Calculated properties

## Hf3NiSi4 [Pm], on the lattice of Ti3NiSi4
revPBE results
average DOS within approximately ±0.2 eV of the Fermi level: 0.398 states/eV per atom

## PdPtSi2 [Pmn21, #31], +3% uniaxial strain along [010]
PBEsol results
average DOS within approximately ±0.2 eV of the Fermi level: 0.240 states/eV per atom
E_strain: 6.956 meV per atom
uniaxial stress σ (positive in tension): 4.790 GPa

## rock-salt HfN [Fm-3m], +2.25% biaxial strain in the (001) plane
r2SCAN results
average DOS within approximately ±0.2 eV of the Fermi level: 0.303 states/eV per atom
Fermi velocity averaged over the Fermi surface: 10.75 10⁵ m/s
E_strain: 22.92 meV per atom
⟨σ∥⟩ (tension positive): 13.61 GPa

## NbTiHfN3 [I4mm, #107], -1.5% biaxial strain in the (110) plane
PBEsol results
average DOS within approximately ±0.2 eV of the Fermi level: 0.380 states/eV per atom
E_strain: 10.70 meV per atom
⟨σ∥⟩ (tension positive): -11.23 GPa

## ZrCoH3 [Cmcm, #63], spins ferromagnetic
LDA results
average DOS within approximately ±0.2 eV of the Fermi level: 0.506 states/eV per atom

## Sn2GeSi [P3m1, #156], +3% uniaxial strain along [0001]
LDA results
average DOS within approximately ±0.2 eV of the Fermi level: 0.277 states/eV per atom
Fermi velocity averaged over the Fermi surface: 4.878 10⁵ m/s
uniaxial stress σ (positive in tension): 2.811 GPa

## PdRuFe2 [Pmmm, #47]
RPBE results
average DOS within approximately ±0.2 eV of the Fermi level: 1.062 states/eV per atom
Fermi velocity averaged over the Fermi surface: 2.883 10⁵ m/s
spin polarization ratio near the Fermi energy: -2.50 %
highest spin magnetic moment among all atomic sites: 2.393 μB

## Ag2Cu3NiSn2 [Pm], +1% uniaxial strain along [001]
r2SCAN results
average DOS within approximately ±0.2 eV of the Fermi level: 0.334 states/eV per atom

## WC-type NbN, +2% uniaxial strain along [0001]
PBEsol results
average DOS within approximately ±0.2 eV of the Fermi level: 0.104 states/eV per atom
E_strain: 9.349 meV per atom
uniaxial stress σ (positive in tension): 14.48 GPa

## PtNiCu2Al4 [Pmmm], +2% biaxial strain in the (001) plane
PBEsol results
average DOS within approximately ±0.2 eV of the Fermi level: 0.243 states/eV per atom
E_strain: 3.819 meV per atom
⟨σ∥⟩ (tension positive): 2.508 GPa

## Bi3Sn3Th2 [R-3m, #166], -1.5% uniaxial strain along [0001]
PBEsol results
remark: doubtful
average DOS within approximately ±0.2 eV of the Fermi level: 0.659 states/eV per atom

## Ge5C3 [P3m1, #156]
PBE+SOC results
average DOS within approximately ±0.2 eV of the Fermi level: 0.265 states/eV per atom